First-principles data

[RPBE//r2SCAN+rVV10] bulk Ga2O3 [C2/m], etch reaction 1/2 Ga2O3(s) + 3 CH3OH(g) → Ga(OCH3)3(g) + 1.5 H2O(g) (remark: only r2SCAN+rVV10 has a lab check's verdict): ΔE_rxn per atom removed (overall reaction) = 1.03 eV
[r2SCAN+rVV10//rev-vdW-DF2] SiCl2N(CH3)2* decomposition to N(CH3)2* + SiCl2* on an Si-terminated MnP-type RhSi(011) slab with axes labelled so that b < a < c (remark: the same calculation in rev-vdW-DF2 missed its lab check): E_TS − E_IS, with the adsorbed reactant as initial state = 0.53 eV
[ωB97M-V/SMD//B3LYP-D4 with 12 explicit outer waters] the aqueous equilibrium [Zn(C3H4N2)(H2O)5]²⁺ + C3H4N2 ⇌ [Zn(C3H4N2)2(H2O)4]²⁺ + H2O, ligand, in any protonation state: pyrazole (remark: this method missed its lab check; the method's mean absolute error on like measurements is 1.8 log units): log10 of the association constant at 25 °C = 1.5, standard reaction free energy ΔG° at 25 °C = -8.7 kJ mol⁻¹
[HSE06-D3(BJ)//r2SCAN+rVV10] dimerized Si(100)-(2×1) surface saturated with one H atom per dimer atom, reaction Mo(MeCp)(CO)2(NO) → Mo(MeCp)(CO)(NO)* + CO (Mo(MeCp)(CO)2(NO) = dicarbonyl(methylcyclopentadienyl)(nitrosyl)molybdenum), simulation cell cross-section 1.18 nm² (remark: r2SCAN+rVV10 missed its lab check on barriers): surface reaction barrier starting from the adsorbed state = 1.50 eV, transition-state level, with the zero of energy at the separated reactants = 0.80 eV